Relaxed structures from a DFT study of these cases:
- interstitial H in Al3Sc (Pm-3m)
- interstitial H next to a vacancy of Sc in Al3Sc (Pm-3m)
- off-center H on Al's site in Al3Sc (Pm-3m)

They can include metastable forms and reference structures, such as a clean host or a free molecule. Learned potentials proposed many of the starting structures, and made any amorphous part.

A periodic cell (Al162HSc54), relaxed in r2SCAN:
217
Lattice="12.2612 0 12.2612 0 12.2612 12.2612 -12.2612 0 12.2612" pbc="T T T"
Sc 0.013 0.013 0.056
H 0.419 0.419 2.044
Sc 0.013 0.013 4.031
Sc 4.089 0 4.093
Sc 0 4.089 4.093
Al -6.132 0 6.132
Al -2.037 0.002 6.12
Al 2.04 0 6.129
Al 6.132 0.001 6.134
Al -4.089 2.044 6.131
Al 0 2.04 6.129
Al -2.044 4.086 6.131
Al 0.001 6.132 6.134
Sc -8.174 0 8.174
Sc -4.086 0 8.172
Sc 0 0 8.174
Sc 4.087 0 8.174
Sc 8.175 0 8.177
Al -6.13 2.044 8.174
Al -2.042 2.043 8.17
Al 2.042 2.042 8.172
Al 6.131 2.044 8.175
Sc -4.086 4.086 8.173
Sc 0 4.087 8.174
Sc 4.087 4.087 8.174
Al -2.043 6.131 8.174
Al 2.044 6.131 8.175
Sc 0 8.175 8.177
Al -10.222 0 10.22
Al -6.129 0.001 10.215
Al -2.044 0 10.215
Al 2.043 0 10.216
Al 6.129 0 10.216
Al 10.224 0.002 10.228
Al -4.087 2.044 10.216
Al 0 2.043 10.216
Al 4.086 2.043 10.217
Al 8.173 2.044 10.217
Al -6.129 4.088 10.216
Al -2.043 4.086 10.216
Al 2.043 4.086 10.217
Al 6.13 4.088 10.216
Al -4.087 6.131 10.216
Al 0 6.129 10.216
Al 4.088 6.13 10.216
Al -2.044 8.175 10.218
Al 2.044 8.173 10.217
Al 0.002 10.224 10.228
Sc -8.172 0 12.255
Sc -4.088 0.001 12.26
Sc -0.001 -0.001 12.26
Sc 4.085 0 12.26
Sc 8.164 0 12.257
Al -6.129 2.046 12.26
Al -2.044 2.043 12.261
Al 2.043 2.043 12.261
Al 6.127 2.044 12.261
Al 10.209 2.045 12.262
Sc -8.168 4.093 12.26
Sc -4.086 4.087 12.26
Sc 0 4.085 12.26
Sc 4.087 4.087 12.26
Sc 8.17 4.089 12.258
Al -6.129 6.132 12.259
Al -2.044 6.128 12.261
Al 2.044 6.127 12.261
Al 6.13 6.13 12.259
Sc -4.089 8.173 12.26
Sc 0 8.164 12.257
Sc 4.089 8.17 12.258
Al -2.044 10.217 12.261
Al 2.045 10.209 12.262
Al -6.131 0.003 14.305
Al -2.045 -0.001 14.305
Al 2.042 -0.001 14.305
Al 6.125 0 14.305
Al -4.086 2.045 14.305
Al -0.001 2.042 14.305
Al 4.085 2.044 14.305
Al 8.168 2.047 14.305
Al -8.174 2.055 14.305
Al -10.206 4.087 14.305
Al -6.127 4.089 14.305
Al -2.043 4.085 14.305
Al 2.044 4.085 14.305
Al 6.128 4.088 14.305
Al -8.172 6.135 14.305
Al -4.089 6.129 14.305
Al 0 6.125 14.305
Al 4.088 6.128 14.305
Al 8.17 6.135 14.305
Al -6.132 8.172 14.305
Al -2.046 8.167 14.305
Al 2.047 8.168 14.305
Al 6.135 8.17 14.305
Al -0.019 10.158 14.305
Sc -4.088 0.001 16.349
Sc -0.001 -0.001 16.349
Sc 4.085 0 16.35
Al -6.129 2.046 16.349
Al -2.044 2.043 16.349
Al 2.043 2.043 16.349
Al 6.127 2.044 16.349
Al 10.209 2.045 16.347
Sc -8.168 4.093 16.349
Sc -4.086 4.087 16.35
Sc 0 4.085 16.35
Sc 4.087 4.087 16.35
Al -10.215 6.132 16.349
Al -2.044 6.128 16.349
Al 2.044 6.127 16.349
Sc -8.174 8.175 16.35
Sc -4.089 8.173 16.349
Sc 8.175 8.175 16.35
Al -6.133 10.217 16.349
Al -2.044 10.217 16.349
Al 2.045 10.209 16.347
Sc 8.164 0 16.352
Al -10.2 2.061 16.362
Sc 8.17 4.089 16.351
Al -6.129 6.132 16.35
Al 6.13 6.13 16.351
Al 10.216 6.133 16.351
Sc 0 8.164 16.352
Sc 4.089 8.17 16.351
Al 6.133 10.216 16.351
Al -2.044 0 18.394
Al 2.043 0 18.393
Al -8.172 2.046 18.394
Al -4.087 2.044 18.393
Al 0 2.043 18.393
Al 4.086 2.043 18.393
Al -10.215 4.089 18.394
Al -6.129 4.088 18.394
Al -2.043 4.086 18.393
Al 2.043 4.086 18.393
Al 6.13 4.088 18.393
Al -8.173 6.132 18.394
Al -4.087 6.131 18.393
Al 0 6.129 18.393
Al 4.088 6.13 18.393
Al 8.174 6.132 18.394
Al -10.218 8.174 18.393
Al -6.131 8.175 18.393
Al -2.044 8.175 18.391
Al 2.044 8.173 18.392
Al 6.132 8.174 18.394
Al 10.219 8.175 18.394
Al -8.175 10.218 18.393
Al -4.086 10.218 18.391
Al 0.002 10.224 18.382
Al 4.086 10.217 18.392
Al 8.175 10.219 18.394
Sc 0 0 20.436
Al -2.042 2.043 20.439
Al 2.042 2.042 20.438
Sc -4.086 4.086 20.437
Sc 0 4.087 20.436
Sc 4.087 4.087 20.435
Al -6.13 6.131 20.435
Al -2.043 6.131 20.435
Al 2.044 6.131 20.435
Al 6.131 6.131 20.436
Sc -8.175 8.175 20.437
Sc -4.085 8.176 20.434
Sc 0 8.175 20.433
Sc 4.086 8.175 20.434
Sc 8.176 8.176 20.437
Al -10.219 10.219 20.439
Al -6.13 10.218 20.435
Al -2.042 10.22 20.429
Al 2.043 10.219 20.431
Al 6.131 10.218 20.435
Al 10.22 10.22 20.441
Al 0 2.04 22.481
Al 4.089 2.046 22.477
Al -2.044 4.086 22.478
Al 2.046 4.089 22.477
Al -4.087 6.132 22.477
Al 0.001 6.132 22.476
Al 4.088 6.132 22.477
Al -6.129 8.174 22.477
Al -2.043 8.175 22.477
Al 2.044 8.174 22.478
Al 6.131 8.175 22.478
Al -8.175 10.217 22.478
Al -4.086 10.219 22.477
Al 0 10.218 22.476
Al 4.086 10.218 22.478
Al 8.175 10.218 22.48
Al 2.061 2.061 24.508
Sc 0 4.089 24.516
Al -2.045 6.133 24.52
Al 2.046 6.132 24.521
Sc -4.087 8.175 24.521
Sc 0.001 8.173 24.522
Sc 4.087 8.175 24.521
Al -6.128 10.216 24.52
Al -2.044 10.217 24.522
Al 2.043 10.217 24.522
Al 6.128 10.217 24.522
Al -0.07 2.167 26.566
Al -2.065 4.118 26.566
Al 0.003 6.13 26.566
Al -2.044 8.175 26.566
Al 2.045 8.175 26.566
Al -8.144 10.196 26.566
Al -4.086 10.217 26.566
Al -0.001 10.216 26.566
Al 4.085 10.218 26.566
Al 8.167 10.215 26.566
Al -10.094 12.191 26.566
Al 10.158 12.242 26.566
Sc 0.001 8.173 28.61
Al -2.044 10.217 28.61
Al 2.043 10.217 28.61
Al 0 10.218 30.656

A periodic cell (Al162HSc54), relaxed in r2SCAN:
217
Lattice="12.2612 0 12.2612 0 12.2612 12.2612 -12.2612 0 12.2612" pbc="T T T"
Al -2.063 2.047 4.112
Al 2.044 0 6.133
Al 6.133 -0.001 6.133
Al -4.092 2.044 6.134
Al 0 2.044 6.133
Al 4.085 2.041 6.127
Al 2.041 4.085 6.127
Al -0.001 6.133 6.133
Sc -4.087 -0.001 8.174
Sc 0 0 8.175
Sc 4.087 0 8.174
Sc 8.177 0.001 8.177
Al -6.127 2.044 8.169
Al -2.044 2.044 8.175
Al 2.043 2.043 8.175
Al 6.13 2.043 8.172
Sc -4.086 4.089 8.175
Sc 0 4.087 8.174
Sc 4.085 4.085 8.171
Al -2.042 6.133 8.177
Al 2.043 6.13 8.172
Sc 0.001 8.177 8.177
Al -2.043 0 10.219
Al 2.044 0 10.218
Al 6.132 0.001 10.218
Al -8.149 2.047 10.199
Al -4.086 2.044 10.217
Al 0 2.044 10.218
Al 4.087 2.044 10.217
Al 8.173 2.045 10.216
Al -2.043 4.088 10.218
Al 2.044 4.087 10.217
Al 6.129 4.088 10.215
Al -4.084 6.133 10.219
Al 0.001 6.132 10.218
Al 4.088 6.129 10.215
Al -2.04 8.176 10.221
Al 2.045 8.173 10.216
Sc -12.244 0.018 12.279
Sc -4.086 0 12.261
Sc 0.001 0.001 12.262
Sc 4.088 0.001 12.262
Sc 8.176 0.003 12.264
Al -6.128 2.044 12.262
Al -2.043 2.044 12.261
Al 2.044 2.044 12.261
Al 6.131 2.044 12.261
Sc -4.088 4.087 12.261
Sc 0.001 4.088 12.262
Sc 4.087 4.087 12.26
Sc 8.172 4.09 12.259
Al -6.128 6.133 12.261
Al -2.043 6.132 12.262
Al 2.044 6.131 12.261
Al 6.13 6.13 12.259
Sc -4.084 8.177 12.262
Sc 0.003 8.176 12.264
Sc 4.09 8.172 12.259
Al -2.041 10.221 12.268
H -11.135 1.126 13.387
Al -6.128 0 14.305
Al -2.043 0 14.305
Al 2.044 0 14.305
Al 6.131 0 14.305
Al -8.192 2.037 14.298
Al -4.086 2.043 14.304
Al 0 2.044 14.305
Al 4.086 2.044 14.305
Al 8.178 2.047 14.308
Al 12.146 2.086 14.347
Al -10.225 4.069 14.298
Al -6.134 4.085 14.302
Al -2.044 4.087 14.305
Al 2.044 4.086 14.305
Al 6.129 4.088 14.304
Al -8.176 6.127 14.302
Al -4.089 6.13 14.304
Al 0 6.131 14.305
Al 4.088 6.129 14.304
Al 8.169 6.134 14.305
Al -6.131 8.172 14.304
Al -2.045 8.173 14.307
Al 2.047 8.178 14.308
Al 6.134 8.169 14.305
Al -4.088 10.216 14.307
Al -0.003 10.214 14.313
Al 2.086 12.146 14.347
Al -2.047 12.258 14.313
Sc -4.088 0 16.348
Sc 0.001 0.001 16.349
Sc 4.087 -0.001 16.348
Al -10.225 2.037 16.331
Al -6.134 2.041 16.346
Al -2.044 2.044 16.349
Al 2.044 2.044 16.347
Al 6.129 2.043 16.349
Sc -8.179 4.082 16.343
Sc -4.091 4.085 16.346
Sc -0.001 4.087 16.348
Sc 4.087 4.087 16.348
Sc 12.255 4.087 16.349
Al -10.221 6.127 16.346
Al -6.133 6.129 16.344
Al -2.046 6.129 16.35
Al 2.043 6.129 16.349
Al 6.131 6.131 16.349
Sc -8.176 8.171 16.346
Sc -4.089 8.172 16.348
Al -6.133 10.215 16.35
Sc 4.087 12.255 16.349
Sc 8.166 4.092 16.353
Al 10.215 6.134 16.352
Sc -0.002 8.172 16.351
Sc 4.092 8.166 16.353
Sc 8.175 8.175 16.35
Al -2.048 10.213 16.353
Al 2.047 10.199 16.373
Al 6.134 10.215 16.352
Sc -4.09 12.259 16.351
Sc -0.008 12.253 16.367
Al -2.043 0.001 18.393
Al 2.044 0 18.392
Al -4.089 2.043 18.391
Al 0 2.044 18.392
Al 4.088 2.043 18.39
Al -6.133 4.083 18.39
Al -2.046 4.088 18.39
Al 2.043 4.088 18.39
Al 6.131 4.088 18.392
Al 10.215 4.091 18.395
Al -8.178 6.129 18.39
Al -4.09 6.129 18.39
Al -0.002 6.13 18.392
Al 4.088 6.131 18.392
Al 8.175 6.134 18.395
Al -10.218 8.172 18.391
Al -6.132 8.172 18.39
Al -2.046 8.172 18.393
Al 2.044 8.169 18.395
Al 6.134 8.175 18.395
Al 10.219 8.177 18.394
Al -8.173 10.215 18.39
Al -4.089 10.215 18.393
Al -0.003 10.214 18.398
Al 4.091 10.215 18.395
Al 8.177 10.219 18.394
Al -6.131 12.259 18.392
Al -2.047 12.258 18.398
Sc 0.003 0.003 20.437
Al -2.045 2.045 20.434
Al 2.047 2.047 20.44
Sc -4.089 4.087 20.434
Sc -0.002 4.09 20.433
Sc 4.092 4.092 20.428
Al -6.132 6.129 20.433
Al -2.046 6.131 20.433
Al 2.044 6.134 20.43
Al 6.134 6.134 20.436
Sc -8.175 8.172 20.434
Sc -4.088 8.173 20.434
Sc -0.001 8.174 20.436
Sc 4.089 8.175 20.436
Sc 8.178 8.178 20.44
Al -10.216 10.216 20.434
Al -6.13 10.215 20.433
Al -2.045 10.217 20.437
Al 2.044 10.217 20.436
Al 6.133 10.219 20.438
Sc -8.171 12.259 20.433
Al -2.041 0.006 22.482
Al -0.003 2.052 22.475
Al -2.048 4.092 22.474
Al 2.047 4.112 22.46
Al 6.134 4.091 22.476
Al -4.089 6.131 22.477
Al -0.003 6.137 22.475
Al 4.091 6.134 22.476
Al -6.13 8.172 22.477
Al -2.045 8.176 22.478
Al 2.044 8.175 22.479
Al 6.133 8.177 22.48
Al -12.255 10.221 22.482
Al -8.17 10.213 22.474
Al -4.085 10.217 22.478
Al 0 10.219 22.48
Al 4.088 10.218 22.48
Al 8.176 10.221 22.482
Al -10.209 12.258 22.475
Al -6.125 12.258 22.475
Al 2.086 2.086 24.407
Al -2.047 2.052 24.519
Sc -0.008 4.106 24.514
Sc 4.087 4.087 24.516
Al -2.047 6.137 24.519
Al 2.044 6.133 24.523
Sc -4.087 8.174 24.522
Sc 0 8.175 24.522
Sc 4.087 8.174 24.523
Al -10.209 10.214 24.519
Al -6.125 10.214 24.519
Al -2.043 10.219 24.523
Al 2.044 10.218 24.523
Al 6.132 10.218 24.524
Sc -8.156 12.253 24.514
Al -2.063 4.112 26.569
Al 0 6.133 26.566
Al -2.044 8.175 26.567
Al 2.043 8.175 26.565
Al -8.149 10.199 26.569
Al -4.086 10.217 26.567
Al 0 10.218 26.567
Al 4.087 10.217 26.566
Sc 0 8.174 28.61
Al -2.043 10.218 28.61
Al 2.044 10.217 28.61
Al 0.001 10.218 30.654
Al -2.04 10.221 32.698

A periodic cell (Al162HSc53), relaxed in r2SCAN:
216
Lattice="12.2612 0 12.2612 0 12.2612 12.2612 -12.2612 0 12.2612" pbc="T T T"
Sc -4.088 -0.001 4.089
Al -2.047 2.034 4.101
Al 2.032 2.032 4.064
Al -6.13 -0.001 6.131
Al 2.046 0 6.13
Al 6.132 0 6.132
Al -4.086 2.043 6.132
Al 0 2.046 6.13
Al 4.087 2.041 6.126
Al -2.045 4.087 6.132
Al 2.041 4.087 6.126
Al 0 6.132 6.132
Sc -8.172 -0.001 8.173
Sc -4.087 -0.001 8.175
Sc 0 0 8.171
Sc 4.088 0.001 8.173
Sc 8.176 0 8.176
Al -6.129 2.043 8.175
Al -2.045 2.045 8.174
Al 2.044 2.044 8.174
Al 6.132 2.043 8.175
Sc -4.087 4.089 8.174
Sc 0.001 4.088 8.173
Al -2.042 6.133 8.178
Al 2.043 6.132 8.175
Sc 0 8.176 8.176
Al -2.043 0 10.218
Al 2.045 0 10.218
Al 6.135 0.001 10.217
Al -8.161 2.034 10.214
Al -4.087 2.045 10.216
Al 0 2.045 10.218
Al 4.088 2.044 10.217
Al 8.184 2.034 10.227
Al -6.129 4.087 10.216
Al -2.044 4.088 10.217
Al 2.044 4.088 10.217
Al 6.131 4.086 10.216
Al -4.084 6.133 10.219
Al 0.001 6.135 10.217
Al 4.086 6.131 10.216
Al -2.032 8.186 10.229
Al 2.034 8.184 10.227
Sc -4.09 0 12.261
Sc 0.001 0.001 12.262
Sc 4.091 0 12.262
Sc 8.167 0.001 12.262
Al -6.131 2.046 12.261
Al -2.044 2.045 12.261
Al 2.044 2.044 12.261
Al 6.135 2.045 12.262
Sc -4.088 4.088 12.262
Sc 0 4.091 12.262
Sc 4.087 4.087 12.26
Sc 8.173 4.089 12.261
Al -6.129 6.132 12.261
Al -2.044 6.135 12.262
Al 2.045 6.135 12.262
Al 6.131 6.131 12.26
Sc -4.086 8.176 12.261
Sc 0.001 8.167 12.262
Sc 4.089 8.173 12.261
Al -1.988 10.273 12.265
H -11.244 1.017 13.279
Al -6.131 0 14.307
Al -2.044 0 14.306
Al 2.044 0 14.306
Al 6.135 0 14.306
Al -8.197 2.032 14.293
Al -4.087 2.044 14.305
Al 0 2.044 14.306
Al 4.087 2.044 14.305
Al 8.187 2.035 14.296
Al 12.2 2.02 14.282
Al -10.229 4.064 14.293
Al -6.135 4.087 14.302
Al -2.045 4.088 14.306
Al 2.044 4.087 14.305
Al 6.13 4.085 14.305
Al -8.175 6.126 14.302
Al -4.086 6.132 14.304
Al 0 6.135 14.306
Al 4.085 6.13 14.305
Al 8.175 6.132 14.305
Al -6.13 8.175 14.304
Al -2.034 8.184 14.296
Al 2.035 8.187 14.296
Al 6.132 8.175 14.305
Al -0.001 10.27 14.26
Al 2.02 12.2 14.282
Al -1.991 12.26 14.26
Sc -4.088 0.001 16.349
Sc 4.087 -0.001 16.348
Al -6.135 2.041 16.348
Al -2.045 2.044 16.349
Al 2.044 2.044 16.348
Al 6.13 2.043 16.346
Sc -8.181 4.08 16.341
Sc -4.091 4.087 16.348
Sc -0.001 4.087 16.348
Sc 4.088 4.088 16.349
Sc 8.177 4.082 16.343
Sc 12.257 4.082 16.344
Al -10.22 6.126 16.348
Al -6.131 6.13 16.344
Al -2.045 6.131 16.347
Al 2.043 6.13 16.346
Al 6.131 6.131 16.345
Al 10.216 6.132 16.349
Sc -8.174 8.171 16.348
Sc -4.08 8.181 16.34
Sc 4.082 8.177 16.343
Al -6.13 10.216 16.347
Al -2.038 10.223 16.344
Al 6.132 10.216 16.349
Sc 4.082 12.257 16.344
Sc 0 0 16.352
Sc -0.001 8.173 16.351
Sc 8.174 8.174 16.35
Al 2.034 10.214 16.362
Sc -0.007 12.254 16.38
Al -2.044 0.001 18.397
Al 2.045 0 18.396
Al -4.086 2.043 18.393
Al 0 2.045 18.396
Al 4.085 2.043 18.391
Al -6.131 4.082 18.391
Al -2.045 4.086 18.392
Al 2.043 4.085 18.391
Al 6.131 4.084 18.392
Al -8.179 6.13 18.391
Al -4.086 6.13 18.391
Al -0.001 6.131 18.392
Al 4.084 6.131 18.392
Al 8.177 6.132 18.393
Al -10.218 8.175 18.393
Al -6.132 8.175 18.391
Al -2.046 8.175 18.392
Al 2.043 8.175 18.393
Al 6.132 8.177 18.393
Al 10.219 8.178 18.394
Al -8.175 10.216 18.392
Al -4.086 10.216 18.392
Al -0.004 10.213 18.395
Al 4.087 10.216 18.393
Al 8.178 10.219 18.394
Al -2.048 12.257 18.395
Sc 0.001 0.001 20.428
Al -2.034 2.034 20.446
Al 2.035 2.035 20.448
Sc -8.174 4.087 20.432
Sc -4.08 4.078 20.442
Sc -0.001 4.089 20.434
Sc 4.082 4.082 20.439
Al -6.132 6.13 20.436
Al -2.046 6.13 20.436
Al 2.043 6.132 20.436
Al 6.132 6.132 20.438
Sc -8.183 8.181 20.442
Sc -4.089 8.172 20.434
Sc -0.001 8.175 20.436
Sc 4.089 8.174 20.435
Sc 8.184 8.184 20.445
Al -6.131 10.216 20.436
Al -2.045 10.216 20.437
Al 2.045 10.216 20.436
Al 6.133 10.219 20.439
Al -1.988 0.003 22.534
Al -0.001 1.998 22.532
Al -2.038 4.083 22.484
Al 2.034 4.101 22.475
Al -4.086 6.13 22.477
Al -0.004 6.134 22.474
Al 4.087 6.132 22.477
Al -6.131 8.175 22.477
Al -2.045 8.176 22.477
Al 2.045 8.174 22.478
Al 6.133 8.178 22.48
Al -8.178 10.223 22.484
Al -4.086 10.216 22.477
Al 0 10.218 22.479
Al 4.088 10.217 22.479
Al 8.186 10.229 22.49
Al -12.258 10.273 22.534
Al -10.263 12.26 22.532
Al -6.127 12.257 22.474
Al -1.991 1.998 24.521
Al 2.02 2.02 24.461
Sc -0.007 4.119 24.515
Sc 4.082 4.082 24.518
Al -2.048 6.134 24.518
Al 2.046 6.13 24.523
Sc -4.087 8.175 24.522
Sc 0 8.171 24.522
Sc 4.088 8.173 24.523
Al -6.127 10.213 24.518
Al -2.043 10.218 24.523
Al 2.045 10.218 24.523
Al 6.135 10.217 24.523
Al -10.263 10.27 24.521
Sc -8.143 12.254 24.515
Al -2.047 4.101 26.557
Al 0 6.13 26.568
Al -2.045 8.174 26.568
Al 2.044 8.174 26.566
Al -8.161 10.214 26.557
Al -4.087 10.216 26.568
Al 0 10.218 26.567
Al 4.088 10.217 26.567
Al 8.184 10.227 26.557
Sc 0.001 8.173 28.61
Al -2.044 10.217 28.611
Al 2.044 10.217 28.61
Al 0.001 10.217 30.658
Al -2.032 10.229 32.709
Al 2.034 10.227 32.707

A periodic cell (Al162HSc53), relaxed in r2SCAN:
216
Lattice="12.2612 0 12.2612 0 12.2612 12.2612 -12.2612 0 12.2612" pbc="T T T"
Al -0.001 1.993 1.993
Al -2.001 0.001 2.058
Sc 0.001 0 4.092
Sc 4.09 0 4.089
Al -2.033 2.042 4.088
Al 2.034 2.033 4.077
Sc 0.001 4.089 4.089
Al -6.131 0 6.13
Al -2.044 0 6.126
Al 2.045 0 6.126
Al 6.13 0 6.131
Al -4.085 2.044 6.13
Al 0.001 2.045 6.127
Al 4.085 2.044 6.13
Al -2.043 4.086 6.131
Al 2.044 4.085 6.13
Al 0.001 6.131 6.131
Sc -8.171 0 8.173
Sc -4.087 0 8.173
Sc 0.001 0 8.17
Sc 4.086 0 8.174
Sc 8.172 0 8.174
Al -6.131 2.044 8.176
Al -2.044 2.045 8.174
Al 2.045 2.044 8.173
Al 6.131 2.044 8.177
Sc 0.001 4.087 8.174
Sc 4.089 4.087 8.174
Al -2.043 6.13 8.175
Al 2.044 6.131 8.176
Sc 0.001 8.172 8.172
Al -6.134 0 10.217
Al -2.044 0 10.216
Al 2.045 0 10.217
Al 6.136 0 10.221
Al -8.183 2.033 10.228
Al -4.088 2.045 10.217
Al 0 2.045 10.217
Al 4.09 2.043 10.218
Al 8.181 2.038 10.223
Al -6.131 4.085 10.218
Al -2.044 4.088 10.216
Al 2.045 4.088 10.217
Al 6.131 4.085 10.217
Al -4.085 6.131 10.217
Al 0.001 6.134 10.216
Al 4.085 6.131 10.218
Al -2.033 8.174 10.219
Al 2.034 8.184 10.228
Al -10.266 0 10.268
Al -0.001 10.268 10.268
Sc -8.165 0 12.261
Sc -4.09 0 12.261
Sc 0.001 0 12.261
Sc 4.085 0 12.261
Sc 8.215 0 12.262
Al -10.266 1.993 12.261
Al -6.134 2.044 12.261
Al -2.044 2.045 12.261
Al 2.045 2.044 12.261
Al 6.136 2.04 12.261
Sc -8.171 4.089 12.261
Sc -4.087 4.088 12.261
Sc 0.001 4.091 12.261
Sc 4.086 4.088 12.261
Sc 8.172 4.087 12.261
Al -6.131 6.132 12.261
Al -2.044 6.135 12.261
Al 2.045 6.135 12.261
Al 6.13 6.13 12.261
Sc 0.001 8.169 12.261
Sc 4.09 8.173 12.261
Al -2.001 10.203 12.261
Al -10.266 0 14.254
Al -6.134 0 14.305
Al -2.044 0 14.306
Al 2.045 0 14.306
Al 6.136 0 14.301
Al -8.183 2.033 14.294
Al -4.088 2.045 14.306
Al 0 2.044 14.306
Al 4.09 2.043 14.304
Al 8.181 2.038 14.299
Al -6.131 4.085 14.305
Al -2.044 4.088 14.306
Al 2.045 4.088 14.306
Al 6.131 4.085 14.305
Al -8.177 6.13 14.305
Al -4.085 6.131 14.306
Al 0.001 6.134 14.306
Al 4.085 6.131 14.305
Al 8.176 6.13 14.305
Al -6.131 8.177 14.305
Al -2.033 8.174 14.303
Al 2.034 8.184 14.294
Al 6.13 8.176 14.305
Al -0.001 10.268 14.255
Sc -4.087 0 16.349
Sc 4.086 0 16.349
Sc 8.172 0 16.348
Al -6.131 2.044 16.347
Al -2.044 2.045 16.349
Al 2.045 2.044 16.349
Al 6.131 2.044 16.346
Sc -8.183 4.078 16.339
Sc -4.089 4.088 16.349
Sc 0.001 4.087 16.348
Sc 4.089 4.087 16.349
Sc 8.182 4.079 16.341
Al -10.217 6.13 16.346
Al -6.132 6.13 16.346
Al -2.043 6.13 16.347
Al 2.044 6.131 16.346
Al 6.13 6.131 16.346
Al 10.218 6.131 16.347
Sc -8.172 8.174 16.349
Sc -4.08 8.182 16.341
Sc 4.078 8.183 16.339
Sc 8.172 8.173 16.349
Al -6.131 10.217 16.346
Al -2.033 10.219 16.349
Al 2.034 10.228 16.339
Al 6.13 10.218 16.347
Sc 0.001 0 16.352
Sc 0.001 8.172 16.35
Al -2.044 0 18.396
Al 2.045 0 18.396
Al -4.085 2.044 18.392
Al 0.001 2.045 18.396
Al 4.085 2.044 18.393
Al -6.132 4.085 18.392
Al -2.043 4.086 18.391
Al 2.044 4.085 18.392
Al 6.13 4.085 18.392
Al -8.177 6.131 18.392
Al -4.085 6.131 18.392
Al 0.001 6.131 18.392
Al 4.085 6.131 18.392
Al 8.176 6.131 18.392
Al -10.217 8.176 18.392
Al -6.132 8.177 18.392
Al -2.043 8.175 18.393
Al 2.044 8.176 18.391
Al 6.13 8.177 18.392
Al 10.218 8.175 18.391
Al -8.177 10.218 18.393
Al -4.085 10.217 18.392
Al 0.001 10.216 18.388
Al 4.085 10.218 18.391
Al 8.176 10.217 18.392
Sc 0.001 0 20.43
Al -2.033 2.042 20.435
Al 2.034 2.033 20.445
Sc -4.08 4.079 20.443
Sc 0.001 4.089 20.434
Sc 4.078 4.078 20.445
Sc 8.172 4.088 20.434
Al -6.132 6.131 20.438
Al -2.043 6.131 20.436
Al 2.044 6.13 20.438
Al 6.13 6.13 20.438
Sc -8.183 8.183 20.445
Sc -4.089 8.173 20.434
Sc 0.001 8.174 20.435
Sc 4.089 8.174 20.435
Sc 8.182 8.182 20.443
Al -6.131 10.218 20.437
Al -2.044 10.216 20.435
Al 2.045 10.217 20.434
Al 6.131 10.217 20.438
Al -2.001 0.001 22.465
Al -0.001 1.993 22.53
Al -2.033 4.088 22.481
Al 2.034 4.077 22.489
Al -4.085 6.13 22.478
Al 0.001 6.127 22.478
Al 4.085 6.13 22.479
Al -6.131 8.176 22.479
Al -2.044 8.174 22.477
Al 2.045 8.173 22.478
Al 6.131 8.177 22.479
Al -8.183 10.228 22.49
Al -4.088 10.217 22.478
Al 0 10.217 22.478
Al 4.09 10.218 22.479
Al 8.181 10.223 22.484
Al -2.001 2.057 24.522
Sc 0.001 4.092 24.522
Al -2.044 6.127 24.523
Al 2.045 6.126 24.522
Sc -4.087 8.173 24.522
Sc 0.001 8.17 24.522
Sc 4.086 8.174 24.522
Sc 8.172 8.175 24.522
Al -6.134 10.217 24.522
Al -2.044 10.216 24.522
Al 2.045 10.217 24.522
Al 6.136 10.221 24.522
Al -10.266 10.269 24.522
H 10.227 12.253 24.531
Al -2.033 4.087 26.564
Al 2.034 4.078 26.555
Al 0.001 6.127 26.567
Al -2.044 8.174 26.568
Al 2.045 8.173 26.567
Al -8.183 10.228 26.555
Al -4.088 10.217 26.567
Al 0 10.217 26.567
Al 4.09 10.218 26.566
Al 8.18 10.223 26.561
Sc 0.001 8.174 28.61
Al -2.044 10.216 28.61
Al 2.045 10.217 28.611
Al 0.001 10.217 30.657
Al -2.033 10.22 32.696
Al 2.034 10.228 32.706
